Calculated properties

Formula & Space group & Theory & Formation energy from the elements [eV atom⁻¹] \\
\hline
ScAl2BN4 & P3m1 & MACE-MPA-0 (machine-learned potential) & -1.09 \\
ordered Ba0.5Ca0.5TiO3 & P4mm & MACE-MPA-0+D3(BJ) (machine-learned potential) & -3.31 \\